Calculated properties

Within r2SCAN+D4, stage-2 LiC12 (remark: doubtful: it includes the strain energy of another functional's geometry) is found to have a formation energy of -0.1 eV per atom.
Within rVV10, AgC2S2O6F6 in P-1 is found to have a formation energy of -1.3 eV per atom.
Y3Ir2In4 in P-6 was studied in DFT-PBEsol, where its formation energy equals -0.7 eV per atom.
Cs2NaAs in P63/mmc was studied in DFT (LDA) (remark: doubtful: it includes the strain energy of another functional's geometry), where its formation energy equals -0.4 eV per atom.
Within PET-MAD-S 1.6 (machine-learned potential), K2BF6 in Cm is found to have a formation energy of -2.8 eV per atom.
YHfTiRh3 in I4/mmm was studied in DFT-r2SCAN, where its formation energy equals -0.9 eV per atom.
B2PAs in I-42d was studied in DFT-HSE06, where its formation energy equals -0.3 eV per atom.
Within r2SCAN+D3(BJ)-ATM, Bi2S3O12 in C2/c is found to have a formation energy of -1.5 eV per atom. Experimentally, Bi2S3O12 (phase not stated) has a formation enthalpy of -2544.3 kJ/mol (298 K).
Ba4Au2S4BrCl in P2/m was studied in DFT (LDA) (remark: doubtful: it includes the strain energy of another functional's geometry), where its formation energy equals -1.8 eV per atom.
Within DFT-HSE06, KScRu2O6 in Imm2 (remark: doubtful: it includes the strain energy of another functional's geometry) is found to have a formation energy of -1.6 eV per atom.
Within r2SCAN+SOC, MgAg3In3 in R-3 (remark: doubtful: it includes the strain energy of another functional's geometry) is found to have a formation energy of -0.1 eV per atom.
Within PET-MAD-S 1.6 (machine-learned potential), BiAlTe3 in P21/m is found to have a formation energy of -0.3 eV per atom.